Calculated properties

Task: estimate the HSEsol result for TaTi3Mo4 (No. 25).
Answer: calculated electronic band gap 0.0 eV

Q: What does DFT-LDA give for 2H-silver (applied [11-20]–[0001] shear of +0.75%)?
A: The DOS within ~0.2 eV of EF is 0.275 states/eV per atom, the mean Fermi velocity ⟨vF⟩ is 13.50 10⁵ m/s, the ΔE vs. the undeformed cell is 0.004 meV/atom and the shear component of the stress tensor is 0.125 GPa.

Q: What does SCAN give for MgPdCuSi (F-43m)?
A: The DOS within ~0.2 eV of EF is 0.247 states/eV per atom and the mean Fermi velocity ⟨vF⟩ is 10.22 10⁵ m/s.

Q: What does DFT (PBEsol) give for Cs3Au2Cl2Br3 (No. 139)?
A: The highest zone-center phonon frequency of the computed cell is 177.7 1/cm.

Q: What does PET-OMAD-S (machine-learned potential) give for La4N2Se3 (No. 15) (remark: without LO-TO splitting)?
A: The top zone-centre optical mode is 460 1/cm.

Task: estimate the optPBE-vdW result for Y2Sc3N5 (No. 160) (remark: doubtful).
Answer: CBM effective mass 0.93 m_0

Q: What does DFT (PBEsol) give for Ca2In4S7O (No. 160)?
A: The heat of formation is -1.1 eV atom⁻¹.

Q: What does r2SCAN+rVV10 give for CaNiC2 (No. 38)?
A: The DOS within ~0.2 eV of EF is 0.116 states/eV per atom.

Task: estimate the HSEsol result for Nb2MoAl (No. 131) (constrained to the V2MoAl lattice).
Answer: DOS within ~0.2 eV of EF 0.613 states/eV per atom

Task: estimate the hybrid DFT (HSE06) result for Sr2Y2AgAuSe2Te4 (No. 38).
Answer: calculated electronic band gap 1.5 eV

Task: estimate the DFT (r2SCAN) result for InGa2SbAs4 (No. 25) (constrained to the InGa2AlAs4 lattice).
Answer: average nearest-neighbor distance ⟨dNN⟩ 2.467 angstrom and mean Sb-site bond distance (CN = 4) 2.695 angstrom

Q: What does SevenNet-0 (machine-learned potential) give for YAuS2 (No. 12)?
A: The V/N is 27 A^3/atom.

Task: estimate the hybrid DFT (HSE06) result for GaAl5P3As3 (P3m1).
Answer: calculated lowest direct band-gap energy E_dir 2.394 eV

Task: estimate the HISS result for FeCuN (No. 129) (pressurized to 12 GPa) (remark: doubtful; without LO-TO splitting).
Answer: top zone-centre optical mode 580 1/cm

Task: estimate the rSCAN result for ordered NbTe1.25S0.75 (No. 8) (remark: doubtful: it includes the strain energy of another functional's geometry).
Answer: mixing energy relative to NbTe2 and NbS2 in the P-3m1 structure 1.944 meV/atom

Q: What does DFT (r2SCAN) give for SrAlGaB2O7 (No. 146) (ε_biax = +3% in the (0001) plane)?
A: The softest optical mode frequency at q = 0 (negative if unstable) is 40.29 1/cm.

Task: estimate the r2SCAN+D3(BJ)-ATM result for Ba3SrTa2Se9 (P-3m1).
Answer: CBM effective mass 0.29 m_0

Task: estimate the r2SCAN+rVV10 result for Zr3MnO (Pm-3m) (-1% uniaxial strain along [110]).
Answer: DOS within ~0.2 eV of EF 0.707 states/eV per atom, electron spin polarization in an energy window around EF -31.06 %, largest single-site spin moment (m_max) 4.076 μB, ΔE vs. the undeformed cell 0.850 meV/atom and σ (uniaxial, tension positive) -1.534 GPa

Task: estimate the DFT-LDA result for Mg2PdIn (No. 123).
Answer: heat of formation -0.4 eV atom⁻¹

Task: estimate the DFT (PBEsol) result for ordered MgSe0.2Te0.8 (No. 119) (-3% equibiaxial strain in (001), other strain components zero).
Answer: ΔE vs. the undeformed cell 15.95 meV/atom and average of the two in-plane principal stresses (tension taken as positive) -2.819 GPa

Task: estimate the DFT (r2SCAN) result for BeZnTe2 (No. 115) (+0.8% uniaxial strain parallel to [110]).
Answer: V/N 26 A^3/atom

Q: What does DFT (PBEsol) give for Mg2BC2 (No. 139)?
A: The heat of formation is 0.2 eV atom⁻¹.

Task: estimate the PET-OMAD-S (machine-learned potential) result for ordered Sc0.5Al0.5N (No. 166).
Answer: V/N 10 A^3/atom

Task: estimate the HSE06+D3(BJ) result for In2Ga2Se2STe (No. 8).
Answer: bulk modulus B 34 GPa